DFT results

transition-state theory on r2SCAN+rVV10 predicts that the reaction Ge-Se + HF → Ge-F + H-Se of one molecule with one Ge-Se bond in glassy GeSe₂ (for one representative 2.41 Å Ge–Se bond, attacked Ge coordinated by 4 Se, leaving Se by 2 Ge, Ge–Se–Ge angle 103°) (remark: not checked against measurements; a learned potential made the glass; may be several orders of magnitude too high; rough, as the saddle's unstable mode wasn't resolved; includes a lasting rearrangement of the glass; a higher saddle may lie on the way; no tunnelling or back reaction) has a log10 of the rate per bond in s⁻¹ (in equilibrium with the gas at 1 bar, 25 °C) of -10.3. transition-state theory on r2SCAN+rVV10 gives the reaction Na-O + NH3 → Na-NH2 + H-O of one molecule with one Na-O bond in glassy Na₂Si₂O₅ (at a representative 2.24 Å Na–O bond, with the attacked Na coordinated by 5 O, and the leaving O by 1 Si and 3 Na at 86°, 116° and 120° to that bond) (remark: not checked against measurements; a learned potential made the glass; other bonds change too; may be several orders of magnitude too high; the search is unsure in glasses with a metal; the attacked bond doesn't fully break; includes a lasting rearrangement of the glass; a higher saddle may lie on the way; no tunnelling or back reaction) a log10 of the rate per bond in s⁻¹ (in equilibrium with the gas at 1 bar, 25 °C) of -23.5. transition-state theory on r2SCAN+rVV10 predicts that the reaction La-O + H2S → La-SH + H-O of one molecule with one La-O bond in glassy La₂Si₂O₇ (for one 2.41 Å bond chosen for a low-energy transition state, attacked La bonded to 7 O, leaving O bonded to 1 Si and 2 La at 97° and 121° to that bond) (remark: not checked against measurements; a learned potential made the glass; other bonds change too; may be several orders of magnitude too high; the search is unsure in glasses with a metal; the attacked bond doesn't fully break; no tunnelling or back reaction) has a log10 of the rate per bond in s⁻¹ (in equilibrium with the gas at 1 bar, 25 °C) of 11.5. transition-state theory on r2SCAN+rVV10 predicts that the reaction Si-O + NH3 → Si-NH2 + H-O of one molecule with one Si-O bond in glassy CaMgSi₂O₆ (at one 1.6 Å bond picked as typical, with the attacked Si bonded to 4 O, and the leaving O to 1 Si, 1 Mg and 1 Ca at angles of 118° and 144° to the bond) (remark: not checked against measurements; a learned potential made the glass; other bonds change too; the search is unsure in glasses with a metal; leaves out any barrier to the bond's final parting; no tunnelling or back reaction) has a log10 of the rate per bond in s⁻¹ (in equilibrium with the gas at 1 bar, 400 °C) of -10.7 and a log10 of the rate per bond in s⁻¹ (in equilibrium with the gas at 1 bar, 900 °C) of -4.0. transition-state theory on r2SCAN+rVV10 gives the reaction W-O + H2O → W-OH + H-O of one molecule with one W-O bond in glassy WO₃ (for one representative 1.83 Å W–O bond, attacked W coordinated by 6 O, leaving O by 2 W, W–O–W angle 112°) (remark: not checked against measurements; a learned potential made the glass; other bonds change too; its cells are open ones, with large voids; may be several orders of magnitude too high; the search is unsure in glasses with a metal; the attacked bond doesn't fully break; no tunnelling or back reaction) a log10 of the rate per bond in s⁻¹ (in equilibrium with the gas at 1 bar, 25 °C) of -13.8. transition-state theory on r2SCAN+rVV10 gives the reaction Ga-O + CH3OH → Ga-OCH3 + H-O of one molecule with one Ga-O bond in glassy InGaZnO₄ (one scissile bond of 1.84 Å chosen for a low-energy product, 4 O around the attacked Ga, 2 Ga and 1 Zn around the leaving O at 111° and 123° to the scissile bond) (remark: not checked against measurements; a learned potential made the glass; other bonds change too; the search is unsure in glasses with a metal; rough, as the saddle's unstable mode wasn't resolved; no tunnelling or back reaction) a log10 of the rate per bond in s⁻¹ (in equilibrium with the gas at 1 bar, 400 °C) of -5.9 and a log10 of the rate per bond in s⁻¹ (in equilibrium with the gas at 1 bar, 900 °C) of -1.9. transition-state theory on r2SCAN+rVV10 predicts that the reaction Sn-O + NH3 → Sn-NH2 + H-O of one molecule with one Sn-O bond in glassy SnO₂ (for one 2.01 Å Sn–O bond chosen for its low-energy transition state, attacked Sn coordinated by 6 O, leaving O by 3 Sn, Sn–O–Sn angles 132° and 138° to that bond) (remark: not checked against measurements; a learned potential made the glass; other bonds change too; the search is unsure in glasses with a metal; the attacked bond doesn't fully break; no tunnelling or back reaction) has a log10 of the rate per bond in s⁻¹ (in equilibrium with the gas at 1 bar, 400 °C) of 3.8 and a log10 of the rate per bond in s⁻¹ (in equilibrium with the gas at 1 bar, 900 °C) of 4.0. transition-state theory on r2SCAN+rVV10 predicts that the reaction Si-O + H2O → Si-OH + H-O of one molecule with one Si-O bond in glassy TiSi₂O₆ (one reaction site chosen for a low transition state: 1.66 Å bond, attacked Si 4-fold coordinated by O, leaving O linked to 1 Si and 1 Ti at 142° from the bond) (remark: not checked against measurements; a learned potential made the glass; other bonds change too; may be several orders of magnitude too high; the search is unsure in glasses with a metal; rough, as the saddle's unstable mode wasn't resolved; counted from a lower form of the glass; no tunnelling or back reaction) has a log10 of the rate per bond in s⁻¹ (in equilibrium with the gas at 1 bar, 25 °C) of 5.2.